ωB97M-V//ωB97X-D3(BJ) predicts that the electron-induced dipolar dissociation of gaseous MoO$_2$F$_2$ into F⁻ and MoO$_2$F⁺ (remark: not checked against measurements) has a thermochemical threshold energy at 0 K of 11.85 eV.
PBE0-D3(BJ)//ωB97X-D3(BJ) predicts that the gas-phase dissociative ionization e⁻ + SnF4(thf) → SnF4 + THF⁺ + 2 e⁻ (thf: tetrahydrofuran) (remark: not checked against measurements) has a thermochemical threshold energy at 0 K of 10.04 eV.
HSE06 predicts that O vacancy with 2 added H atoms near the amorphous Al$_2$O$_3$/amorphous In$_3$GaZn$_2$O$_8$ interface (0.4 Å into the amorphous Al2O3 from interface 2) (remark: one site in one model; a nearby site is lower; a lower state of another sort isn't counted; includes a wider rearrangement of the stack; a lower structure may be missing; the passivant doesn't stay bonded at the defect; the defect moves or rebonds away from this site; its depth differs with its charge; not checked against measurements) has a binding energy (positive if bound) relative to 2 separate atoms of interstitial H 5.8 Å into the amorphous Al2O3 (Fermi level at the VBM of amorphous In3GaZn2O8) of -0.59 eV and a binding energy (positive if bound) relative to 2 separate atoms of interstitial H 5.8 Å into the amorphous Al2O3 (Fermi level at mid-gap of amorphous In3GaZn2O8) of -0.59 eV.
r2SCAN+rVV10//rev-vdW-DF2 gives dissociation of adsorbed CH$_3$N(CH$_3$)CH$_2$CH(CH$_2$)O into CH$_3$N(CH$_3$)CH$_2$CHCH$_2$* and O* on Al-terminated θ-CuAl$_2$(001) (remark: not checked against measurements; the surface itself rearranges) a reaction energy (each species adsorbed separately) of -1.03 eV.
GGA-PBEsol predicts that the band of the N-C stretch of CH3 bonded to N (mixed with the C-C stretch of CH3 bonded to C; skeletal bend at Hf bonded to Ge and three N; the lower in wavenumber of 2 such; 3 modes per cell) at the reacting site after the step Ge-H* + Hf(NEtMe)4 → Ge-Hf(NEtMe)3* + HNEtMe on H-terminated Ge(100)-(2×1) (one H per dimer atom) (1.3 nm² cell) (remark: not checked against measurements; the product may have lower forms) has an infrared intensity (per cell, field normal to the surface) of 15 km/mol.
r2SCAN on r2SCAN+rVV10 geometries predicts that the reaction Si-O + NH3 → Si-NH2 + H-O of one molecule with one Si-O bond in amorphous Si$_{28}$B$_6$P$_4$O$_{75}$ (BPSG, 3 B : 2 P : 14 Si) (lowest found in a search over such bonds) (remark: barely checked against measurements; the glass is a bond-switching model; probably about 0.2 eV too low, to judge by coupled cluster on molecules) has a transition-state energy (relative to the free gas and the empty glass) of 0.33 eV.
B3LYP-D4/C-PCM with 12 explicit outer waters gives [SnF(OH)$_5$]²⁻(aq) (octahedral, singlet) a mean bond length from Sn to F of 2.064 Å, a mean bond length from Sn to hydroxide of 2.082 Å, a number of hydrogen bonds donated to the outer waters of 4 and a number of hydrogen bonds accepted from the outer waters of 10.
ωB97X-D3(BJ) predicts that gaseous TaCl3Br2⁺ (doublet, rearranged, cation of: dibromotrichlorotantalum) has a zero-point energy of 0.163 eV, a lowest harmonic wavenumber of 6 cm-1 and a highest harmonic wavenumber of 472 cm-1.